We ran r2SCAN+rVV10 on the reaction S-S + CH3OH → S-OCH3 + H-S of one molecule with one S-S bond in amorphous GeS2 (at one 2.05 Å bond picked as typical, with the attacked S bonded to 1 S and 1 Ge, and the leaving S to 1 S and 1 Ge at an angle of 101° to the bond, in the product) (remark: a learned potential made the glass) and found that its partial charge of the attacked sulfur from Bader analysis is 0.27 e, its Bader charge on the leaving S atom is -0.32 e, its Bader charge of the oxygen from the molecule is -1.10 e and its Bader charge q(H) of the transferred atom is 0.03 e.